Simulation summary

Compound & Space group & Theory & Energy of the dominant peak in the electron energy-loss spectrum from time-dependent DFT [eV] \\
\hline
manganese titanium oxide MnTiO$_4$ & P2$_1$/c, monoclinic & time-dependent r2SCAN & 27.7 \\